crystal & symmetry & system & method & remark & result \\
\hline
manganese bromide (MnBr2) & - & two-dimensional structure, +1.5% biaxial strain in its plane & DFT-PBEsol & - & total magnetic moment per atom 1.7 μB per atom \\
AgCu3Ni2Sn2 & No. 38 & at 4 GPa & DFT-PBEsol & - & electronic density of states near the Fermi level (within about 0.2 eV) 0.446 states/eV per atom \\
TaNb2Ru3 & No. 123 & -2.4% biaxial strain in the (100) plane & SevenNet-0 (machine-learned potential) & - & E_strain 0.860 meV per atom; mean in-plane stress (negative in compression) -0.303 GPa \\
Co3Au3Sn2 & R3m & at 4 GPa & DFT (LDA) & - & cell volume per atom 16 Å³ per atom \\
CsKHCl & No. 99 & +1.2% uniaxial strain along [001] & optB88-vdW & - & hole effective mass (harmonic mean over directions) 1.319 mₑ; E_strain 0.369 meV per atom; uniaxial stress (tension positive) 0.302 GPa \\
K2PtC2 & P-3m1 & - & DFT (LDA) & doubtful: it includes the strain energy of another functional's geometry & formation enthalpy 0.0 eV per atom \\
Ba2ZnTeO6 & No. 225 & +2% biaxial strain in the (001) plane & DFT-r2SCAN & - & electron band mass 0.25 mₑ \\
In2GaP2Bi & No. 156 & - & DFT-PBEsol & - & formation enthalpy -0.1 eV per atom \\